Calculated properties

monoclinic CoGe, (100) surface, no spin; r2SCAN; surface energy 1.69 J m-2
HfZr (space group P-6m2, No. 187), (10-10) surface; LDA; surface energy 1.98 J m-2
Tl₃GeTe₃ (space group P-1, No. 2), (100) surface; r2SCAN+rVV10; surface energy 0.32 J m-2
CrSe7F48 (space group R-3), (10-11) surface, no spin; r2SCAN+rVV10; surface energy 0.11 J m-2
GdFe₄B (space group P6/mmm, No. 191), (21-31) surface; r2SCAN; surface energy 2.29 J m-2
MgSb₂O₆ (space group P-31m, No. 162), (0001) surface; r2SCAN (remark: may be polar); surface energy 2.01 J m-2
FeNi3Be2 (space group P4/mmm), (101) surface; r2SCAN; surface energy 2.67 J m-2
Sc3GeC (space group Pm-3m), (210) surface; r2SCAN; surface energy 1.72 J m-2
Y₁₇BiIr₆O₃₆ (space group P1, No. 1), (120) surface; r2SCAN (remark: may be polar); surface energy 1.48 J m-2
ZnGa₂Ge₃Te₂ (space group C2, No. 5), (211) surface; r2SCAN; surface energy 0.59 J m-2
HfV₄₇N₂₄ (space group Cm, No. 8), (010) surface; r2SCAN; surface energy 3.03 J m-2
UFeAl (space group Amm2, No. 38), (131) surface; r2SCAN; surface energy 1.48 J m-2
Y₃Si₅ (space group Fdd2, No. 43), (031) surface; r2SCAN; surface energy 1.06 J m-2
dhcp La (space group P6₃/mmc, No. 194), (20-23) surface; r2SCAN+rVV10; surface energy 0.93 J m-2
SrSc₄Si₅O₁₇ (space group P2₁/m, No. 11), (010) surface; r2SCAN; surface energy 1.33 J m-2
Ge₃SiO₈ (space group P3₂21, No. 154), (20-21) surface; r2SCAN; surface energy 1.26 J m-2
MgSn₂O₃ (space group R-3, No. 148), (10-17) surface; r2SCAN; surface energy 0.06 J m-2
Y₅S₇ (space group C2/m, No. 12), (101) surface; r2SCAN+rVV10; surface energy 0.86 J m-2
MgCu2-type LaAl₂, (111) surface; r2SCAN; surface energy 1.15 J m-2
C₈O₄Se₂ (space group Pnnm, No. 58), (102) surface; r2SCAN+rVV10; surface energy 0.19 J m-2
Ta2CSe2 (space group P-3m1), (0001) surface; vdW-DF-cx; surface energy 0.21 J m-2
Cd₂InBi₅ (space group Cm, No. 8), (10-1) surface; RPBE (remark: perhaps lowered by a distortion); surface energy 0.12 J m-2
BaAu₂In₂ (space group Pnma, No. 62), (012) surface; r2SCAN; surface energy 0.72 J m-2
KNa₂CuO₂ (space group I4mm, No. 107), (101) surface; r2SCAN+rVV10 (remark: may be polar); surface energy 0.60 J m-2
SeF4 (space group P212121), (105) surface; r2SCAN+rVV10 (remark: perhaps lowered by a distortion); surface energy 0.22 J m-2
CsScO₂ (space group Fd-3m, No. 227), (110) surface; r2SCAN (remark: perhaps lowered by a distortion); surface energy 0.77 J m-2
delafossite CuRhO₂ (space group R-3m, No. 166), (11-23) surface; r2SCAN; surface energy 1.61 J m-2
G-phase Hf₆Co₇Al₁₆, (311) surface; r2SCAN+rVV10; surface energy 2.40 J m-2
Cu₂ZnSiTeSe₃ (space group Cm, No. 8), (22-3) surface; r2SCAN+rVV10; surface energy 0.56 J m-2
Ta₃GeC₂ (space group P6₃/mmc, No. 194), (0001) surface; r2SCAN; surface energy 1.86 J m-2
Al2Te3 (space group R-3m), (0001) surface; r2SCAN+D4; surface energy 0.12 J m-2
Pb₈BiIn₁₅O₄₀ (space group Cm, No. 8), (010) surface; r2SCAN; surface energy 0.77 J m-2